wurtzite-structure GaN with 8.33% of its cation sites occupied by In ((0001) growth plane, +3% biaxial strain, one quasi-random Ga₄₄In₄N₄₈ simulation cell, free of domain walls) was studied in DFT-r2SCAN (remark: the same calculation in r2SCAN+rVV10 missed its lab check), where its piezoelectric charge constant d33,f of a clamped film, perpendicular to the film plane equals 3.62 pm/V.
vacancy-compensated Al-doped Pca2₁ HfO₂, Al on 6.25% of cation sites and vacancies on 1.56% of O sites (one Hf₃₀Al₂O₆₃ quasi-random supercell as a single-domain (111) film, equibiaxial strain of -1%, Voigt axes set with 1 on the long axis and 3 on the polarization vector counted from the fluorite structure) was studied in r2SCAN+rVV10 (remark: not checked against measurements), where its piezoelectric charge constant d33,f of a clamped film, perpendicular to the film plane equals -5.22 pm/V.
polar orthorhombic ZrO₂ (space group Pca2₁) (single-domain (111) epitaxial film at +1% in-plane biaxial strain, 1 ∥ long axis, 3 ∥ polarization defined relative to the fluorite phase) was studied in DFT-r2SCAN (remark: not checked against measurements), where its piezoelectric charge constant d33,f of a clamped film, perpendicular to the film plane equals -2.01 pm/V.
Within DFT (LDA), polar orthorhombic (Pca21) Hf0.5Zr0.5O2 with La on 6.25% of the cation sites and compensating vacancies on 1.56% of the O sites ((001) film at -3% biaxial strain, one quasi-random Hf15Zr15La2O63 cell, single domain, axis 1 the long one and 3 along the polarization as counted from fluorite) (remark: not checked against measurements; functionals disagree widely) is found to have a piezoelectric charge constant d33,f of a clamped film, perpendicular to the film plane of -2.00 pm/V.
Within DFT-r2SCAN, wurtzite AlN with Gd on 8.33% of the cation sites ((0001) film at +3% biaxial strain, one quasi-random Al44Gd4N48 cell, single domain) (remark: the same calculation in r2SCAN+rVV10 missed its lab check) is found to have a piezoelectric charge constant d33,f of a clamped film, perpendicular to the film plane of 8.25 pm/V.
Within DFT (LDA), Ce-doped polar orthorhombic Hf₀.₅Zr₀.₅O₂ (Pca2₁) with Ce on 6.25% of cation sites (one Hf₁₅Zr₁₅Ce₂O₆₄ quasi-random supercell as a single-domain (111) film, equibiaxial strain of +3%, Voigt axes set with 1 on the long axis and 3 on the polarization vector counted from the fluorite structure) (remark: not checked against measurements) is found to have a piezoelectric charge constant d33,f of a clamped film, perpendicular to the film plane of 0.47 pm/V.
Within DFT-PBEsol, vacancy-compensated Sc-doped Pca2₁ Hf₀.₅Zr₀.₅O₂, Sc on 12.5% of cation sites and vacancies on 3.12% of O sites (one Hf₁₄Zr₁₄Sc₄O₆₂ quasi-random supercell as a single-domain (001) film, equibiaxial strain of +2%, Voigt axes set with 1 on the long axis and 3 on the polarization vector counted from the fluorite structure) (remark: not checked against measurements) is found to have a piezoelectric charge constant d33,f of a clamped film, perpendicular to the film plane of -4.78 pm/V.
wurtzite AlN with Ca on 8.33% of the cation sites and Hf on 8.33% of the cation sites ((0001) film at +2% biaxial strain, one quasi-random Al40Ca4Hf4N48 cell, single domain) was studied in DFT-r2SCAN (remark: the same calculation in r2SCAN+rVV10 missed its lab check), where its piezoelectric charge constant d33,f of a clamped film, perpendicular to the film plane equals 8.89 pm/V.
Within r2SCAN+rVV10, wurtzite GaN with La on 8.33% of the cation sites ((0001) film at 0% biaxial strain, one quasi-random Ga44La4N48 cell, single domain) (remark: this method missed its lab check) is found to have a piezoelectric charge constant d33,f of a clamped film, perpendicular to the film plane of 2.73 pm/V.
wurtzite AlN with Mg on 25% of the cation sites and Ta on 12.5% of the cation sites ((0001) film at 0% biaxial strain, one quasi-random Al30Mg12Ta6N48 cell, single domain) was studied in DFT (LDA) (remark: the same calculation in r2SCAN+rVV10 missed its lab check), where its piezoelectric charge constant d33,f of a clamped film, perpendicular to the film plane equals 10.72 pm/V.
wurtzite-structure ZnO with 25% of its cation sites occupied by Be ((0001) growth plane, +2% biaxial strain, one quasi-random Zn₃₆Be₁₂O₄₈ simulation cell, free of domain walls) was studied in DFT-r2SCAN (remark: the same calculation in r2SCAN+rVV10 missed its lab check), where its piezoelectric charge constant d33,f of a clamped film, perpendicular to the film plane equals 6.75 pm/V.
Within DFT (LDA), Si-doped polar orthorhombic HfO₂ (Pca2₁) with Si on 6.25% of cation sites (one Hf₃₀Si₂O₆₄ quasi-random supercell as a single-domain (111) film, equibiaxial strain of -2%, Voigt axes set with 1 on the long axis and 3 on the polarization vector counted from the fluorite structure) (remark: not checked against measurements) is found to have a piezoelectric charge constant d33,f of a clamped film, perpendicular to the film plane of -4.83 pm/V.
wurtzite-structure AlN with 33.3% of its cation sites occupied by Sc ((0001) growth plane, -3% biaxial strain, one quasi-random Al₃₂Sc₁₆N₄₈ simulation cell, free of domain walls) was studied in r2SCAN+rVV10 (remark: not checked against measurements), where its piezoelectric charge constant d33,f of a clamped film, perpendicular to the film plane equals 5.08 pm/V.
Within r2SCAN+rVV10, wurtzite-structure AlN with 8.33% of its cation sites occupied by B ((0001) growth plane, +2% biaxial strain, one quasi-random Al₄₄B₄N₄₈ simulation cell, free of domain walls) (remark: this method missed its lab check) is found to have a piezoelectric charge constant d33,f of a clamped film, perpendicular to the film plane of 5.55 pm/V.
wurtzite-structure GaN with 8.33% of its cation sites occupied by Gd ((0001) growth plane, +2% biaxial strain, one quasi-random Ga₄₄Gd₄N₄₈ simulation cell, free of domain walls) was studied in DFT-r2SCAN (remark: the same calculation in r2SCAN+rVV10 missed its lab check), where its piezoelectric charge constant d33,f of a clamped film, perpendicular to the film plane equals 4.19 pm/V.
polar orthorhombic (Pca21) ZrO2 with Ga on 12.5% of the cation sites and F on 6.25% of the anion sites (stress-free, one quasi-random Zr28Ga4O60F4 cell, single domain, axis 1 the long one and 3 along the polarization as counted from fluorite) was studied in DFT (LDA) (remark: not checked against measurements; functionals disagree widely), where its d33,f piezo coefficient of a clamped thin film (c-axis direction) equals -4.84 pm/V.
wurtzite ZnO ((0001) film at +3% biaxial strain, single domain) was studied in DFT (LDA) (remark: not checked against measurements; may be wrong, to judge by measurements), where its piezoelectric charge constant d33,f of a clamped film, perpendicular to the film plane equals 10.22 pm/V.
Within DFT-PBEsol, wz-AlN:Li,Ta with 16.7% Li and 16.7% Ta as percentages of all cation sites (stress-free, Al₃₂Li₈Ta₈N₄₈ SQS supercell, one configuration, monodomain) (remark: the same calculation in r2SCAN+rVV10 missed its lab check; functionals disagree widely) is found to have a d33,f piezo coefficient of a clamped thin film (c-axis direction) of 35.99 pm/V.